{"compound": "WReS2Se2", "space_group": "#187", "method": "r2SCAN+rVV10", "electronic density of states at the Fermi level N(EF) [states/eV per atom]": 0.425}
{"compound": "WHfS3Se", "space_group": "#156", "method": "LDA (VWN)", "electronic density of states at the Fermi level N(EF) [states/eV per atom]": 0.256}
{"compound": "SnCo", "space_group": "#194", "method": "r2SCAN", "electronic density of states at the Fermi level N(EF) [states/eV per atom]": 0.390, "Fermi velocity averaged over the Fermi surface [10⁵ m/s]": 7.230, "near-EF spin polarization [%]": 3.45, "largest on-site spin moment [Bohr magnetons]": 1.209}
{"compound": "RuTiCa2O6", "space_group": "#87", "method": "PBE", "electronic density of states at the Fermi level N(EF) [states/eV per atom]": 0.260, "near-EF spin polarization [%]": -99.99, "largest on-site spin moment [Bohr magnetons]": 1.059}
{"compound": "Y6InC2Pb", "space_group": "#123", "method": "PBE", "electronic density of states at the Fermi level N(EF) [states/eV per atom]": 0.324}
{"compound": "CoBN2", "space_group": "P-6m2", "method": "rVV10", "electronic density of states at the Fermi level N(EF) [states/eV per atom]": 0.388, "Fermi velocity averaged over the Fermi surface [10⁵ m/s]": 5.619}
{"compound": "RuVSi", "space_group": "#189", "method": "PBE", "electronic density of states at the Fermi level N(EF) [states/eV per atom]": 0.982, "near-EF spin polarization [%]": 11.40, "largest on-site spin moment [Bohr magnetons]": 0.703}
{"compound": "rocksalt TiC", "method": "r2SCAN", "electronic density of states at the Fermi level N(EF) [states/eV per atom]": 0.132}
{"compound": "Ta", "space_group": "#225", "method": "AM05", "electronic density of states at the Fermi level N(EF) [states/eV per atom]": 1.173, "Fermi velocity averaged over the Fermi surface [10⁵ m/s]": 5.879}
{"compound": "Hf3NiSi4", "space_group": "Pm", "system": "at 7.5 GPa", "method": "optB88-vdW", "electronic density of states at the Fermi level N(EF) [states/eV per atom]": 0.472}
{"compound": "In2AlTe2S2", "space_group": "P3m1", "method": "optB88-vdW", "electronic density of states at the Fermi level N(EF) [states/eV per atom]": 0.418}
{"compound": "VWC2", "space_group": "P3m1", "system": "on the lattice of TaWC2", "method": "PBEsol", "electronic density of states at the Fermi level N(EF) [states/eV per atom]": 0.718, "Fermi velocity averaged over the Fermi surface [10⁵ m/s]": 3.022}
{"compound": "Al2PSb", "space_group": "#166", "method": "LDA", "electronic density of states at the Fermi level N(EF) [states/eV per atom]": 0.356}
{"compound": "NiIrSr2O6", "space_group": "#87", "system": "at p = 4 GPa", "method": "optB88-vdW", "electronic density of states at the Fermi level N(EF) [states/eV per atom]": 0.261, "near-EF spin polarization [%]": 31.64, "largest on-site spin moment [Bohr magnetons]": 1.635}
{"compound": "NiS", "space_group": "#225", "system": "biaxially strained by +0.5% in the (001) plane", "method": "r2SCAN", "electronic density of states at the Fermi level N(EF) [states/eV per atom]": 0.625, "Fermi velocity averaged over the Fermi surface [10⁵ m/s]": 7.118, "elastic strain energy [meV atom⁻¹]": 0.514, "average of the two in-plane principal stresses (tension taken as positive) [GPa]": 1.543}
{"compound": "GaMoTa2", "space_group": "#225", "method": "PBEsol", "remark": "doubtful", "electronic density of states at the Fermi level N(EF) [states/eV per atom]": 1.422}